## Pb4CGe3 in P-4m2, under biaxial strain of -1.5% in the (001) plane
vdW-DF3-opt2 results
theoretical bandgap energy: 0.00 eV